At the r2SCAN meta-GGA level, trigonal Au$_{7}$Cu$_{3}$Pd [P3m1, no. 156] shows a mean interband ε2 from 800 to 2500 nm of 23.

According to r2SCAN meta-GGA, orthorhombic AgCrSe$_{4}$Zr [Imma, no. 74] has an electron mass (along b) of 0.34 m_e, an electron mass (along a) of 0.38 m_e and an electron mass (along c) of 0.86 m_e.

At the HSE06 hybrid DFT level, trigonal Cl$_{8}$CsMn$_{2}$Sr [P-3, no. 147] shows a calculated gap of one spin of 6.15 eV.

At the HSE06 hybrid DFT level, cubic CaSe$_{2}$ [Pa-3, no. 205] shows a calculated least direct gap of 3.16 eV and a calculated band gap with spin-orbit coupling of 3.07 eV.